We ran rev-vdW-DF2//r2SCAN+rVV10 on the reaction AlCH3(g) → AlCH3* (adsorption of a growth species) on H-terminated InN(0001)-(2×2) with N adatoms (A = 1.30 nm² per surface cell) (remark: not checked against measurements; a bond of the slab itself opens) and found that its E_ads (negative for exothermic adsorption) is -3.12 eV.
When gaseous NiCl2(thf) (name: dichloro(tetrahydrofuran)nickel) is calculated with G0W0@ωB97X-D3(BJ)//ωB97X-D3(BJ) (remark: not checked against measurements), the ionisation energy of occupied level 43, counted from the highest, degenerate levels grouped is 33.2 eV.
When a surface Co atom (bonded to H and 9 Co, and to O of the adsorbate; 0.1 Å above the adsorbate-free surface's top heavy atom) beside the adsorbed product of the step OMe* → H2C=O* + H* (earlier: OMe is adsorbed alone) on pristine Co(0001) (coverage = 1.19/nm2) is calculated with r2SCAN on r2SCAN+rVV10 geometries (remark: the product may have lower forms), the ground-state QTAIM charge of Co is 0.27 e, the Bader charge on Co in the core-hole state, including the charge of the hole is 0.11 e, the ground-state local spin moment of Co is 1.91 μ_B and the spin magnetic moment localised on the cobalt site with the core-level vacancy present is 0.54 μ_B.
When gaseous GaMe2(OEt) (name: ethoxodimethylgallium) is calculated with binary-encounter-Bethe (BEB) theory on Hartree-Fock orbitals with an ωB97M-V threshold (remark: not checked against measurements), the total electron-impact ionization cross section at 10 eV is 0.0412 Å².
We ran LAK on r2SCAN geometries on an O atom (bonded to 3 In and 1 Ga; 2.97 Å from the defect) at an O vacancy holding one H (charge -1; as H on metal; the missing O was bonded to 2 Ga; nearest metals Ga at 1.4 Å, Ga at 1.7 Å, Ga at 2.6 Å, In at 2.9 Å and In at 3.5 Å) in amorphous ternary oxide containing indium and gallium in a mole ratio of 1 to 2 (remark: such values missed their lab check; a learned potential made the glass; metals trap two of the electrons, and in HSE06 such forms are almost never as stable as charge +1) and found that its ¹⁷O C_Q is 1.37 MHz.
When a surface Hf atom (bonded to 6 O, and to O of the adsorbate; 2.0 Å below the adsorbate-free surface's top heavy atom) beside reacted COS (turned into CHO2S (with OH from the slab, on Hf)) on monoclinic HfO2(-111) hydroxylated to 2.3 bridged and 2.3 terminal OH groups/nm² (coverage = 0.76/nm2) is calculated with PBEsol ΔSCF on r2SCAN+rVV10 geometries (remark: its lab check passed, but had no case like this; other products may be lower; less sure for a transition metal in a compound), the Hf 4f7/2 chemical shift referenced to the substrate's own Hf 4f7/2 line is 0.15 eV.
We ran r2SCAN+rVV10 on single Zr atom on suspended 1H-MoS2 monolayer with a 21.8° 5-7 tilt grain boundary having Mo-Mo bonds (at the transition state for crossing the sheet) and found that its out-of-plane distance from the center plane of the sheet is 0.47 Å, its electrons lost by Zr according to Bader charge analysis is 1.65 e, its Hirshfeld-partitioned spin magnetization on Zr is 0.13 μ_B, its total magnetization is 0.0 μ_B, its minimum Zr–S separation is 2.48 Å and its minimum Zr–Mo separation is 2.63 Å.
We ran HSE06 on r2SCAN geometries on 4H-SiC (space group P6₃mc) with 1.56% of the C atoms replaced by Mg (7.6×10²⁰ cm⁻³) (periodic array of neutral dopants, hexagonal site beside 4 Si, at the undoped r2SCAN lattice, site symmetry m, no SOC) (remark: not checked against measurements; another form is close in energy, and other methods may prefer it) and found that its shift on doping of the fourth-lowest level into which the conduction band edge splits (minority spin) is 0.659 eV and its spectral weight of the fourth-lowest level into which the conduction band edge splits (minority spin) is 7 %.